| compound | symmetry | case | theory | remark | conduction-band effective mass [m0] |
|---|---|---|---|---|---|
| CF3I | Cmce, orthorhombic | - | LDA | - | 7.69 |
| ZrTeBrI | R3m, rhombohedral | - | HLE17 | doubtful | 2.30 |
| rubidium lithium lead fluoride (RbLiPbF6) | P312, trigonal | on the lattice of RbLiGeF6 | HSE06 | - | 0.98 |
| lithium actinium antimonide (Li3AcSb2) | P-3m1, trigonal | - | HSE06 | - | 0.26 |
| Sn3PtS7Te | R3m, rhombohedral | +3% uniaxial strain along [0001], other dimensions held | HLE17 | doubtful | 0.63 |
| SrCF | C2/m, monoclinic | -3% biaxial strain in the (001) plane | GLLB-SC | - | 1.02 |
| Ge2ZnO3 | P2_1/m, monoclinic | on the lattice of Sn2ZnO3 | HSE06 | - | 0.73 |
| FrK2Au3Sb2 | R-3m | - | r²SCAN | doubtful | 0.26 |
| hafnium titanium sulfide (HfTiS4) | C2/m, monoclinic | - | rev-vdW-DF2 | doubtful: the gap is so narrow that the bands may be inverted | 0.45 |
| Cu2InGaO4 | R-3m | - | HSE06 | - | 0.48 |
| BaSrScFeO6 | F-43m, cubic | - | r2SCAN+rVV10 | not the ground state | 0.91 |
| CuAg3Zn2Si2S8 | P1 | - | PBEsol | - | 0.20 |
| calcium palladium oxide (CaPdO3) | P6_3/mmc, hexagonal | - | HSE06 | - | 0.87 |
| CH4N2Te | Pnma | - | r2SCAN+D3(BJ)-ATM+SOC | - | 1.13 |
| K2AuCuSe2 | C2/m | - | PBEsol | - | 0.33 |
| C8H7ClO2Ru | P-1, triclinic | +2% biaxial strain in the (001) plane | r²SCAN | - | 3.14 |